| Crystal | Symmetry | System | Functional | Remark | Result |
|---|---|---|---|---|---|
| rhodium diarsenide (100) | P2_1/c | - | r²SCAN | - | ionisation energy 5.24 eV |
| GaAl2GeSiAs3 | R3m | - | r²SCAN | - | density ρ 4.15 g/cc; E_compound − E_competing phases 27 meV/atom; crystal binding energy relative to isolated atoms 3.80 eV/atom |
| Li2La3C | I4/mmm | - | r²SCAN | the magnetic order is undecided | net magnetization 0.19 μ_B/atom |
| LiGaS2 | P3m1 | - | r²SCAN | - | E_f -1.03 eV/atom |
| BaSr3Mn2Ti2O12 | Pmmm | neutral vacancy on the oxygen sublattice, in the oxygen-rich limit | r²SCAN | - | E_f 2.22 eV |
| RbNaCa2Re2O10 | P4/nmm | - | r²SCAN | - | shear modulus μ 15 GPa; modulus of elasticity in tension 41 GPa |
| Ca12Gd5AlTa6O36 | P-1 | - | r²SCAN | the magnetic order is undecided | net magnetization 0.58 μ_B/atom |
| Ti3Ga (100) | I4/mmm | - | r²SCAN | - | surface energy σ 1.94 J/m^2 |
| KHg4Ga5S12 (110) | P1 | - | r²SCAN | perhaps lowered by a distortion | surface energy σ 0.38 J/m^2 |
| CsRbMn2Zn2As4 | C222 | - | r²SCAN | - | net magnetization 0.80 μ_B/atom |
| Mg24Zn7RuO32 | Pm-3m | - | DD-r²SCANH with spin-orbit coupling | - | calculated band gap 4.33 eV |
| Bi2MoO6 | Pca2_1 | - | r²SCAN | - | shear modulus μ 46 GPa; modulus of elasticity in tension 103 GPa |